Computed values

According to DFT (r2SCAN), Pt2HfGe in Cmcm has a ΔH_f of -0.90 eV per atom. At the HSEsol level, In₂Se₂S in I4₁md, No. 109 shows a ΔH_f of -0.61 eV per atom. According to DFT (r2SCAN), KRh2As2 in I4/mmm has a ΔH_f of -0.71 eV per atom. According to DFT-PBEsol, Pa15SbN16 in Im-3m has a ΔH_f of -1.58 eV per atom. At the DFT (r2SCAN) level, Ca₄AuZr₃V₈O₃₂ in Cm, No. 8 shows a ΔH_f of -2.77 eV per atom. At the DFT (r2SCAN) level, MnIr3Al4 in Pmmm shows a ΔH_f of -0.84 eV per atom. At the DFT (r2SCAN) level, NbW₄ in I4/m, No. 87 shows a ΔH_f of -0.05 eV per atom. According to DFT (r2SCAN), Na₄CuTeO₆ in C2/c, No. 15 has a ΔH_f of -1.56 eV per atom. According to DFT (r2SCAN), AuGe₆₃ in P4̄3m, No. 215 has a ΔH_f of 0.02 eV per atom. According to HSEsol, tetragonal double perovskite Sr₂GaSbO₆ has a ΔH_f of -2.40 eV per atom. At the r²SCAN+U level, Ca₈Mo₁₅O₂₉(TeO₃) in P1, No. 1 shows a ΔH_f of -2.28 eV per atom. At the DFT (r2SCAN) level, Ho₂Pt₉Ge₃ in C2/c, No. 15 shows a ΔH_f of -0.84 eV per atom. At the DFT (r2SCAN) level, lithium nitrate (LiNO₃) in R3̄c, No. 167 shows a ΔH_f of -1.03 eV per atom. As measured, LiNO3 (R-3c) has a formation enthalpy of -115.47 kcal/mol (298 K). At the r²SCANh level, Pb16HfTi7O32 in Cm shows a ΔH_f of -2.07 eV per atom. At the DFT (r2SCAN) level, clinopyroxene zinc metasilicate shows a ΔH_f of -2.46 eV per atom. Experiment gives it a formation enthalpy of -1262 kJ/mol, or -2.616 eV/atom (monoclinic, 298 K). According to DFT (r2SCAN), Mg₇In₈MoF₄₀ in P1̄, No. 2 has a ΔH_f of -3.11 eV per atom.